First-principles data

rhombohedral LaAlO3 [R-3c], F on O's site next to a vacancy of Al / HSE (remark: a level of F_O–v_Al may be missing; shallow levels aren't counted) / lowest charge at which the defect is stable: -2 e